Simulation summary

compound, symmetry, method, C_abs/V of a small sphere in water (400–700 nm) [μm²/μm³], C_abs/V of a small sphere in water (700–1350 nm) [μm²/μm³]
PtPdZr₄, #65, r²SCAN, 14, 4.0
Pd3Cu2Au8, P2/m, r²SCAN, 22, 4.7
InAgS₂, #156, r2SCAN+rVV10, 3.9, 2.0
Co₂YGeSi, #107, r²SCAN, 16, 7.6
CaIr4P3, P4/mmm, r²SCAN, 12, 4.4
YCo2B2, I4/mmm, r²SCAN, 20, 6.5
Sn₂Al₃PdMg₃, #189, r²SCAN, 9.7, 2.3
Sc₄SiAsTe₂, #10, r²SCAN, 14, 4.8
InPt₄Ba₂As₃, #115, r²SCAN, 23, 7.4
Ru₃FeSc₂, #166, r²SCAN, 11, 2.7
TiCoRhSi, F-43m, r²SCAN, 5.7, 2.4
Pt₂Pd₃Sr, #191, r²SCAN, 17, 4.2
Y2Ni3Cu, P63/mmc, r²SCAN, 15, 4.2
Cu₂Pd₅Sr₂Sb, #127, r²SCAN, 15, 3.8
La₃Sb, #221, r2SCAN+rVV10, 25, 3.9
BiCoLa₃, #140, r2SCAN+rVV10, 12, 6.8